[DFT-HSE06] Al5NPAs3 (R3m), at 3 GPa: a = 3.770 Å, unit-cell edge length c = 46.46 Å, volumetric mass density = 3.525 g/cc, average nearest-neighbour interatomic distance = 2.243 Å, shortest As nearest-neighbour distance = 2.364 Å, maximum distance from As to its first-shell neighbors = 2.416 Å
[MACE-MPA-0 (machine-learned potential)] orthorhombic W2Co3PtNi2 intermetallic (Pmm2): volume = 12.5 A^3/atom
[PET-OMAD-S (machine-learned potential)] rhombohedral HgB2GeO6 (R-3), -2.25% (11-20) biaxial strain: volume = 9.8 A^3/atom
[OFR2] triclinic Au8In2Bi intermetallic (P-1): density of states within about 0.4 eV of the Fermi energy = 0.320 states/eV per atom
[PET-MAD-S 1.6 (machine-learned potential)] trigonal SnGe2SSe2 (P3m1) (remark: doubtful: it relaxed to a cell whose proportions differ from the given one's by over 8%): polycrystalline shear modulus in the Voigt-Reuss-Hill approximation = 17.66 GPa, Young's modulus E in the Hill approximation = 43.58 GPa, C11 = 74.44 GPa, C12 = 20.72 GPa, C13 = 24.02 GPa, C33 = 20.95 GPa
[DFT-PBEsol] Y4In3GaO12 (P-1): volume = 12.4 A^3/atom
[DFT-PBEsol] hexagonal iridium boride (Ir2B3) (P63/mmc) (remark: without LO-TO splitting): top zone-centre optical mode = 671 cm-1
[DFT (LDA)] SnSi8C (R3m): ΔH_f = 0.30 eV atom⁻¹
[PET-OMAD-S (machine-learned potential)] MgYAu2 (P4/mmm): lowest optical phonon frequency at Γ (imaginary shown as negative) = 62.24 cm-1
[SG4] cubic stannic selenide (Pa-3) (remark: doubtful: it includes the strain energy of another functional's geometry): ΔH_f = -0.16 eV atom⁻¹ [experiment: SnSe2 (P-3m1): formation enthalpy = -121.34 kJ/mol]
[DFT-HSE06] monoclinic RuAsSe (P21/c): volumetric mass density = 8.191 g/cc, average nearest-neighbour interatomic distance = 2.430 Å, a = 6.042 Å, cell parameter along the b axis = 6.052 Å, unit-cell edge length c = 6.117 Å, conventional-cell β = 112.4 degrees [experiment: density = 8.11 g/cm³ (arsenopyrite type, 298 K, X-ray density)]
[DFT-r2SCAN] monoclinic ordered Cd0.25Hg0.25Zn0.5Te (Cm): shortest Cd nearest-neighbour distance = 2.797 Å, maximum distance from Cd to its first-shell neighbors = 2.825 Å
[MN15-L] orthorhombic lithium cyanide (Pnma): electron effective mass = 2.03 m0
[r2SCAN+D3(BJ)] trigonal zirconium platinum sulfide (ZrPt3S8) (P-3m1): volume = 19.4 A^3/atom
[MACE-MPA-0 (machine-learned potential)] triclinic silver gold indium antimonide (AgAu5In4Sb4) (P-1), +1.5% (100) biaxial strain: volume = 25.3 A^3/atom
[DFT-r2SCAN] tetragonal gallium monoselenide (I4/mmm): density of states within about 0.2 eV of the Fermi energy = 0.089 states/eV per atom